Simulation summary

* B2 Hf1 Rh5 Sc2 (No. 127): r2SCAN meta-GGA colour CIELAB (L*) 72, colour CIELAB (a*) 3, colour CIELAB (b*) 2, colour CIELAB (C*) 4
* Cl4 Cs1 Li3 (No. 63): r2SCAN + spin-orbit coupling valence spin splitting 0.00 meV, valence spin splitting coefficient α 0.00 eV Å, conduction spin splitting 0.00 meV, conduction spin splitting coefficient α 0.00 eV Å
* VNi6Rh2 (C2/m): r2SCAN meta-GGA plasma frequency 3.97 eV, rms Fermi velocity 2.94 ×10⁵ m/s, resistivity times mean free path 10.3 ×10⁻¹⁶ Ω m², lowest plasma frequency 3.47 eV, highest plasma frequency 4.31 eV, resistivity times mean free path along best axis 9.12 ×10⁻¹⁶ Ω m²
* La4 Mg1 Pt1 (No. 216): r2SCAN meta-GGA plasma frequency 1.37 eV, rms Fermi velocity 1.52 ×10⁵ m/s, resistivity times mean free path 43.8 ×10⁻¹⁶ Ω m²